{"compound": "tetragonal copper gallium telluride (110)/cubic cadmium selenide (110) heterointerface", "method": "r²SCAN+rVV10 with HSE06 band edges", "remark": "this method missed its lab check", "conduction band lineup (CuGaTe2 measured from CdSe) [eV]": 0.88}
{"compound": "cubic gallium arsenide (110)/cubic gallium phosphide (110) heterointerface", "method": "r²SCAN+rVV10 with dielectric-dependent hybrid r²SCAN band edges", "remark": "this method missed its lab check", "conduction band lineup (GaAs measured from GaP) [eV]": -0.38}
{"compound": "cubic gallium arsenide (110)/cubic indium phosphide (110) heterointerface", "method": "DFT-HSE06", "remark": "this method missed its lab check", "conduction band lineup (GaAs measured from InP) [eV]": 0.29, "experiment": "the interface of InP with GaAs: conduction band offset 0.43 eV (in size)"}
{"compound": "tetragonal copper gallium sulfide (110)/cubic beryllium selenide (110) heterointerface", "method": "DFT-HSE06", "remark": "this method missed its lab check", "conduction band lineup (CuGaS2 measured from BeSe) [eV]": -0.78}
{"compound": "tetragonal copper indium sulfide (110)/cubic aluminum arsenide (110) heterointerface", "method": "r²SCAN+rVV10 with HSE06 band edges", "remark": "this method missed its lab check", "conduction band lineup (CuInS2 measured from AlAs) [eV]": -0.89}
{"compound": "cubic gallium phosphide (110)/cubic germanium(110) heterointerface", "method": "r²SCAN+rVV10 with HSE06 band edges", "remark": "this method missed its lab check", "conduction band lineup (GaP measured from Ge) [eV]": 0.43, "experiment": "the interface of Ge with GaP: conduction band offset 0.77 eV (GaP's edge is the higher, (110) face, amorphous Ge on GaP(110), photoemission)"}
{"compound": "tetragonal copper gallium diselenide (110)/cubic zinc sulfide (110) heterointerface", "method": "r²SCAN+rVV10 with HSE06 band edges", "remark": "this method missed its lab check", "conduction band lineup (CuGaSe2 measured from ZnS) [eV]": -0.74}
{"compound": "cubic cadmium selenide (110)/cubic cadmium sulfide (110) heterointerface", "method": "DFT-HSE06", "remark": "this method missed its lab check", "conduction band lineup (CdSe measured from CdS) [eV]": -0.10}
{"compound": "F-43m ZnTe(110) on F-43m GaSb(110)", "method": "r²SCAN+rVV10 with HSE06 band edges", "remark": "this method missed its lab check", "conduction band lineup (ZnTe measured from GaSb) [eV]": 0.65, "experiment": "the interface of GaSb with ZnTe: conduction band offset 1.25 eV (ZnTe's edge is the higher, (110) face, crystalline ZnTe on GaSb(110), photoemission)"}
{"compound": "cubic aluminum antimonide (110)/tetragonal copper gallium telluride (110) heterointerface", "method": "r²SCAN+rVV10 with dielectric-dependent hybrid r²SCAN band edges", "remark": "this method missed its lab check", "conduction band lineup (AlSb measured from CuGaTe2) [eV]": 0.47}
{"compound": "cubic aluminum arsenide (110)/cubic gallium arsenide (110) heterointerface", "method": "r²SCAN+rVV10 with HSE06 band edges", "remark": "this method missed its lab check", "conduction band lineup (AlAs measured from GaAs) [eV]": 0.03, "experiment": "the interface of GaAs with AlAs: conduction band offset 0.29 eV (AlAs's edge is the higher, 300 K)"}
{"compound": "F-43m BeTe(110) on F-43m GaAs(110)", "method": "DFT-HSE06", "remark": "this method missed its lab check", "conduction band lineup (BeTe measured from GaAs) [eV]": 0.84}
{"compound": "cubic zinc sulfide (100)/cubic aluminum phosphide (100) heterointerface, lattice match 2", "method": "r²SCAN+rVV10 with dielectric-dependent hybrid r²SCAN band edges", "remark": "this method missed its lab check", "conduction band lineup (ZnS measured from AlP) [eV]": 1.03}
{"compound": "I-42d CuGaTe2(110) on I-42d CuInTe2(110)", "method": "r²SCAN+rVV10 with dielectric-dependent hybrid r²SCAN band edges", "remark": "this method missed its lab check", "conduction band lineup (CuGaTe2 measured from CuInTe2) [eV]": 0.40}
{"compound": "chalcopyrite copper indium telluride (110)/cubic indium arsenide (110) heterointerface", "method": "r²SCAN+rVV10", "remark": "this method missed its lab check", "conduction band lineup (CuInTe2 measured from InAs) [eV]": 0.72}
{"compound": "F-43m InP(110) on F-43m CdSe(110)", "method": "r²SCAN+rVV10", "remark": "this method missed its lab check", "conduction band lineup (InP measured from CdSe) [eV]": 0.46}
{"compound": "tetragonal copper gallium diselenide (110)/zinc-blende beryllium telluride (110) heterointerface", "method": "r²SCAN+rVV10 with HSE06 band edges", "remark": "this method missed its lab check", "conduction band lineup (CuGaSe2 measured from BeTe) [eV]": -1.14}
{"compound": "tetragonal copper indium diselenide (110)/tetragonal copper gallium diselenide (110) heterointerface", "method": "DFT-HSE06", "remark": "this method missed its lab check", "conduction band lineup (CuInSe2 measured from CuGaSe2) [eV]": -0.57}
{"compound": "F-43m GaSb(110) on F-43m AlSb(110)", "method": "r²SCAN+rVV10 with HSE06 band edges", "remark": "this method missed its lab check", "conduction band lineup (GaSb measured from AlSb) [eV]": -0.42, "experiment": "the interface of GaSb with AlSb: conduction band offset 0.51 eV (in size, (100) face, AlSb on GaSb(100), photoemission)"}
{"compound": "I-42d CuAlTe2(110) on F-43m InP(110)", "method": "DFT-HSE06", "remark": "this method missed its lab check", "conduction band lineup (CuAlTe2 measured from InP) [eV]": 1.24}
{"compound": "cubic germanium(110)/cubic aluminum arsenide (110) heterointerface", "method": "r²SCAN+rVV10 with HSE06 band edges", "remark": "this method missed its lab check", "conduction band lineup (Ge measured from AlAs) [eV]": -0.01, "experiment": "the interface of Ge with AlAs: conduction band offset 0.55 eV (AlAs's edge is the higher, 300 K)"}
{"compound": "zinc-blende beryllium telluride (110)/tetragonal copper aluminum diselenide (110) heterointerface", "method": "r²SCAN+rVV10 with HSE06 band edges", "remark": "this method missed its lab check", "conduction band lineup (BeTe measured from CuAlSe2) [eV]": 0.64}
{"compound": "I-42d CuGaTe2(110) on F-43m CdS(110)", "method": "DFT-HSE06", "remark": "this method missed its lab check", "conduction band lineup (CuGaTe2 measured from CdS) [eV]": 0.85}
{"compound": "zinc-blende beryllium telluride (110)/cubic silicon(110) heterointerface", "method": "r²SCAN+rVV10 with HSE06 band edges", "remark": "this method missed its lab check", "conduction band lineup (BeTe measured from Si) [eV]": 0.94}
{"compound": "zinc-blende zinc telluride (100)/cubic indium arsenide (100) heterointerface, lattice match 3", "method": "DFT-HSE06", "remark": "this method missed its lab check", "conduction band lineup (ZnTe measured from InAs) [eV]": 1.94}
{"compound": "cubic aluminum phosphide (110)/tetragonal copper gallium sulfide (110) heterointerface", "method": "r²SCAN+rVV10", "remark": "this method missed its lab check", "conduction band lineup (AlP measured from CuGaS2) [eV]": 0.12}
{"compound": "cubic gallium nitride (110)/silicon carbide (110) (F-43m) heterointerface", "method": "r²SCAN+rVV10 with dielectric-dependent hybrid r²SCAN band edges", "remark": "this method missed its lab check", "conduction band lineup (GaN measured from SiC) [eV]": -0.15, "experiment": "the interface of SiC with GaN: conduction band offset 0.62 eV (in size, on 6H-SiC, type-II)"}
{"compound": "cubic indium arsenide (100)/cubic aluminum antimonide (100) heterointerface, lattice match 2", "method": "r²SCAN+rVV10", "remark": "this method missed its lab check", "conduction band lineup (InAs measured from AlSb) [eV]": -1.43, "experiment": "the interface of AlSb with InAs: conduction band offset 1.35 eV (AlSb's edge is the higher, 300 K)"}
{"compound": "I-42d CuAlTe2(110) on F-43m AlSb(110)", "method": "r²SCAN+rVV10 with dielectric-dependent hybrid r²SCAN band edges", "remark": "this method missed its lab check", "conduction band lineup (CuAlTe2 measured from AlSb) [eV]": 0.34}
{"compound": "rhombohedral Sr3P2O8(0001)/rhombohedral thallium bismuth telluride (0001) heterointerface", "method": "r²SCAN+rVV10 with HSE06 band edges", "conduction band lineup (Sr3P2O8 measured from TlBiTe2) [eV]": 4.86}
{"compound": "tetragonal copper gallium telluride (110)/cubic indium arsenide (110) heterointerface", "method": "DFT-HSE06", "remark": "this method missed its lab check", "conduction band lineup (CuGaTe2 measured from InAs) [eV]": 1.23}
{"compound": "cubic zinc selenide (110)/tetragonal copper gallium diselenide (110) heterointerface", "method": "r²SCAN+rVV10 with HSE06 band edges", "remark": "this method missed its lab check", "conduction band lineup (ZnSe measured from CuGaSe2) [eV]": 0.27}